Calculated properties

- Pt₁₀HgPbSi₂ (Pmmm): GGA-PBEsol cell length a 3.949 Å, unit-cell edge length b 7.150 Å, cell parameter along the c axis 7.897 Å
- (100) Ga₄AlP₅ surface (Imm2), t_film = 7.8 Å: HSE06@PBE calculated bandgap 2.03 eV
- MgZn₅O₆ (P3m1), neutral V_{O} defect (site 2 of 6), cell size N_atoms = 36: r²SCAN average outward breathing displacement of the defect's nearest neighbours -0.220 Å, maximum displacement of a host atom from its unrelaxed position 0.307 Å
- TiSi₂O₆ (C222): GGA-PBEsol cell length a 5.155 Å, unit-cell edge length b 9.434 Å, cell parameter along the c axis 5.826 Å, density 2.344 g/cm³, average nearest-neighbour interatomic distance 1.643 Å, mean bond length at the Si site for 4-fold coordination 1.623 Å